Task: estimate the HSE12s result for a (100) film of Rb$_{2}$PBr$_{5}$ (approximately 12 Å thick, indexed in the ordered unit cell, with I on the outermost Br sites).
Answer: electron affinity 3.39 eV

Q: What does DFT-r2SCAN give for V$_{\mathrm{Hf}}^{0}$ (site 1 of 3) in monoclinic Hf$_{3}$WO$_{8}$ [P2] (pure-element reservoirs, 24-atom supercell) (remark: doubtful)?
A: The formation energy is 3.45 eV.

Q: What does MACE-MPA-0 (machine-learned potential) give for orthorhombic Y$_{2}$O$_{2}$Cl$_{5}$ [Cmmm]?
A: The volume is 26.7 Å³ per atom.

Q: What does DFT-PBEsol give for the (10-11) surface of Mn2Fe2Co [R-3m] (8.4 Å film) (remark: doubtful)?
A: The density of states within about 0.2 eV of the Fermi level is 1.330 states/eV per atom, the spin polarisation near the Fermi level is -19.04 % and the largest spin moment on one atom is 2.652 μB.

Q: What does DFT-r2SCAN give for the (010) surface of monoclinic Cd$_{4}$HgS$_{3}$Te$_{2}$ [Cm] (film 4.3 angstroms in thickness)?
A: The calculated band gap is 2.29 eV.

Task: estimate the DFT (LDA) result for Ta$_{\mathrm{Zr}}$ (12-fold site) in tetragonal Zr$_{5}$Te$_{4}$ [I4/m] (10% Ta doping).
Answer: density of states within about 0.4 eV of the Fermi level 0.582 states/eV per atom

Task: estimate the DFT-PBEsol result for the (11$\bar{2}$0) surface of rhombohedral RbAu$_{3}$Si [R3m] (film 6.8 angstroms in thickness).
Answer: surface energy 0.63 J/m²

Task: estimate the DFT (LDA) result for a sheet of 1T-HfSe$_{2}$ (number of layers: 2).
Answer: electron affinity 5.33 eV

Q: What does vdW-DF3-opt2 give for V$_{\mathrm{Cu}}^{0}$ (next to 2 Cu) in orthorhombic La$_{3}$PdCu$_{3}$ [Imm2] (pure-element reservoirs, 35-atom supercell) (remark: doubtful: it includes the strain energy of another functional's geometry)?
A: The formation energy is 0.98 eV.

Task: estimate the DFT-HSE06 result for a (0001) film of Ni$_{2}$AgIn$_{2}$ (thickness: approx. 10 Å, indexing: ordered cell).
Answer: work function 4.16 eV

Task: estimate the DFT-PBEsol result for V$_{\mathrm{I}}^{0}$ in monoclinic CuFeBr$_{2}$I$_{2}$ [C2] (30-atom supercell) (remark: not the ground state).
Answer: net spin moment of the cell 24 μB and largest spin moment on one atom 3.496 μB

Task: estimate the DFT-PBEsol result for hexagonal W$_{2}$Cr$_{2}$CN$_{3}$ [P$\bar{6}$m2].
Answer: formation energy -0.38 eV per atom

Q: What does DFT-PBEsol give for tetragonal ordered Mg$_{0.5}$Zn$_{0.5}$Sc [P4/mmm]?
A: The elastic constant C33 is 65.46 GPa, the elastic constant C44 is 63.66 GPa, the Poisson's ratio (Hill average) is 0.274, the longitudinal speed of sound in a polycrystal is 5.334 km/s, the transverse speed of sound in a polycrystal is 2.975 km/s and the elastic Debye temperature is 360.9 K.

Task: estimate the DFT-PBEsol result for a neutral Ta-on-Nb antisite in Ta6Nb2CN3 [P2/m] (24-atom cell, from the pure elements).
Answer: formation energy -0.05 eV

Q: What does DFT-r2SCAN give for tetragonal Cu$_{6}$AlGe [P4/mmm]?
A: The volume is 12.2 Å³ per atom.

Q: What does DFT-HSE06 give for the (11$\bar{2}$0) surface of rhombohedral WB$_{2}$ [R$\bar{3}$m] (film 6.0 angstroms in thickness) (remark: doubtful: it includes the strain energy of another functional's geometry)?
A: The surface energy is 3.17 J/m².